Simulation summary

* La<sub>3</sub>SbO<sub>3</sub> (Pnma, No. 62): r²SCAN net magnetic moment μ 0.00 Bohr magnetons per atom
* YTa2O5N (Pc): HSE06, on the structure from HSEsol ion-clamped dielectric constant from the HSE06 hybrid functional 4.95
* CaSc<sub>4</sub>B<sub>4</sub>ON<sub>2</sub> (P-3m1, No. 164): r²SCAN rigidity modulus 144 GPa, elastic modulus 339 GPa
* CuPd<sub>4</sub>O<sub>5</sub> (P4<sub>2</sub>/m, No. 84), temperature: 300: Boltzmann equation in PET-MAD, on a structure that the potential relaxed and DFT didn't directionally averaged lattice contribution to the thermal conductivity at 300 K (MLFF + BTE) 35.39 W/(m·K), lattice thermal conductivity along the most conductive direction at 300 K from the Boltzmann transport equation with a machine-learned potential 37.44 W/(m·K), lattice thermal conductivity along the least conductive direction at 300 K (BTE, machine-learned potential) 34.36 W/(m·K), κ<sub>L</sub>,max/κ<sub>L</sub>,min at 300 K (MLIP, BTE) 1.09, isotopically pure mean κ<sub>L</sub> at 300 K (MLIP, BTE) 37.46 W/(m·K), phonon ⟨Γ/ω⟩ at 300 K (MLIP, BTE) 0.60 %